Computed values

Calculations on Co2 P2 Y1 (P4/nmm) with SevenNet-0 (machine-learned potential) (remark: without LO-TO splitting) yield a highest Γ-point phonon frequency of 382 1/cm.

With DFT (r2SCAN), we obtain for Ag1 Cu4 Pt3 (Pmm2) a Debye temperature from elastic constants of 260.9 K.

Calculations on neutral V_Ta in Hf3 Ru4 Ta1 (P4/mmm) (pure-element reservoirs, 32-atom supercell) with DFT (r2SCAN) (remark: doubtful) yield an E_form of 1.75 eV.

Calculations on neutral V_B in B2 Fe2 N3 Y3 (I4/mmm) (cell size N_atoms = 50) with DFT (PBEsol) yield a DOS near EF (about ±0.4 eV) of 0.303 states/eV per atom, a spin polarization around the Fermi energy of -15.94 %, a cell spin magnetic moment of 12.32 μB and a largest single-site spin moment (m_max) of 1.554 μB.

With DFT (PBEsol), we obtain for Cd3 Mg1 Te6 Zn2 (Cm) a cell volume per atom of 31.7 A^3/atom.

Calculations on Ni1 Pd2 Si4 (C2/m) with DFT (r2SCAN) yield a cell volume per atom of 14.6 A^3/atom.

With DFT (r2SCAN), we obtain for Co5 Fe1 Ga2 (I4/mmm) a DOS near EF (about ±0.4 eV) of 0.606 states/eV per atom, a spin polarization around the Fermi energy of -47.64 % and a largest single-site spin moment (m_max) of 3.068 μB.

With SevenNet-l3i5 (machine-learned potential), we obtain for Rh3 W1 (Pmmn) an E_f of -0.27 eV atom⁻¹.

Calculations on a (11-20)-oriented Al1 Cu2 Sc4 Zn1 surface (R-3m) (11.6 Å thin film) with hybrid DFT (HSE06) yield a DOS near EF (about ±0.2 eV) of 0.579 states/eV per atom.

With DFT (r2SCAN), we obtain for neutral Gaᵢ in Au8 Ga2 Mg1 (P-1) (cell size N_atoms = 33) a DOS near EF (about ±0.4 eV) of 0.266 states/eV per atom.

Calculations on neutral V_W (next to 1 Mo and 7 W) in Mo3 W4 (R3m) (cell size N_atoms = 28) with hybrid DFT (HSE06) yield a DOS near EF (about ±0.4 eV) of 0.410 states/eV per atom.

Calculations on In substituting for Si in Hf5Si3 (P63/mcm) (1 in 12) with DFT (r2SCAN) yield a lattice parameter a of 7.902 Å, a c-axis length of 5.510 Å, a ⟨dNN⟩ (dopant site, 11-fold coordination) of 2.958 Å and an atomic volume change ΔΩ/Ω0 of 1.672 %.

With optPBE-vdW, we obtain for Ni_Cu in Au4 Cu1 Sn3 (P-6m2) (1-in-4 replacement) (remark: doubtful: it includes the strain energy of another functional's geometry) a ΔE_sub of 0.57 eV.

Calculations on a (0001)-oriented Pt1 Rh2 surface (P-3m1) (13.2 Å thin film) with optB86b-vdW yield a DOS near EF (about ±0.2 eV) of 1.805 states/eV per atom.

With v2-sregTM, we obtain for Zr_Ta (site 1 of 2) in Ir3 Ta1 (R-3m) (1-in-12 replacement) a DOS near EF (about ±0.4 eV) of 0.418 states/eV per atom.

Calculations on Hf2Ti2VN5 (R-3m) with DFT (PBEsol) yield a lattice parameter a of 3.050 Å and a c-axis length of 37.16 Å.